crystal  space group  case  theory  remark  substitution energy [eV]
La6Al7  R-3m  Y-for-La substitution (16-fold site), 1/12 substitution  LDA  doubtful: it includes the strain energy of another functional's geometry  0.03
Ba2TiRuO6  Cmmm  K-for-Ba substitution, 1/6 substitution  r2SCAN+D3(BJ)  doubtful: it includes the strain energy of another functional's geometry  3.31
Pt4Ni2GeSi2  Pm  In substituting for Si (site 2 of 2), 1 in 8  HSE  -  2.10
hexagonal pentatitanium trisilicide  -  Nb-for-Ti substitution (8-fold site), 1/20 substitution  PET-OMAD-S (machine-learned potential)  -  0.21
Bi3SeS3  P21/m  Sb substituting for Se, 1 in 4  rev-vdW-DF2  doubtful: it includes the strain energy of another functional's geometry  0.61
D022 NbPd3  I4/mmm  Pb substituting for Nb, 1 in 9  HSE  -  0.65
SrMgTiPt2  I-4m2  Ca-for-Mg substitution, 1/5 substitution  r2SCAN+D3(BJ)-ATM  -  0.69
Mg3CdO4  Cmmm  In-for-Cd substitution, 1/4 substitution  MS0  doubtful: it includes the strain energy of another functional's geometry  0.93
Hf2MoFe3  R-3m  W-for-Mo substitution, 1/4 substitution  GGA-PBEsol  not the ground state  -0.06
TiNb5Al2C4  P3m1  Zr-for-Nb substitution (site 2 of 5), 1/20 substitution  HSE  doubtful: the cell isn't fully relaxed  -0.12
α-zinc orthovanadate  -  Bi-for-vanadium substitution, 1/4 substitution  GGA-PBEsol  -  6.47
Ca2ZnN2  I4/mmm  Cu-for-Zn substitution, 1/5 substitution  LDA  doubtful: it includes the strain energy of another functional's geometry  0.72
cadmium selenide  Fm-3m  Br-for-Se substitution, 1/16 substitution  optB88-vdW  doubtful: it includes the strain energy of another functional's geometry  -1.21
SrMg2SnSi  I4mm  Ge-for-Sn substitution, 1/5 substitution  AM05  doubtful: it includes the strain energy of another functional's geometry  -0.12
Ag6InAl  P4/mmm  Pb-for-Ag substitution (next to 8 Ag, 2 Al and 2 In), 1/24 substitution  OFR2  doubtful: it includes the strain energy of another functional's geometry  0.86
PdCu2Sn2  P-6m2  Pt substituting for Pd, 1 in 6  r²SCAN  -  -0.02
ZrTi2H4  Fd-3m  Hf-for-Ti substitution, 1/16 substitution  r2SCAN+SOC  -  0.38
orthorhombic zinc silicon nitride  Pna21  Sb-for-N substitution (site 2 of 2), 1/16 substitution  HSE  -  6.95
Sc2TiB6  P-31m  Hf-for-Sc substitution, 1/12 substitution  GGA-PBEsol  -  -0.65
SnSi3CGe3  Pmm2  N-for-C substitution, 1/4 substitution  LDA  doubtful: it includes the strain energy of another functional's geometry  -2.26
bismuth oxytelluride  I4/mmm  Pb-for-Bi substitution, 1/10 substitution  rev-vdW-DF2  doubtful: it includes the strain energy of another functional's geometry  -0.01
Hf4CuGaC2  P-6m2  Zn-for-Cu substitution, 1/4 substitution  LDA  doubtful: it includes the strain energy of another functional's geometry  -0.33
Ti3Fe8Al  P3m1  Ta-for-Ti substitution (next to 1 Al, 12 Fe and 3 Ti), 1/9 substitution  r²SCAN  doubtful  0.39
Cs2K2ZnSb2  R-3m  Ge-for-Sb substitution, 1/8 substitution  GGA-PBEsol  -  1.78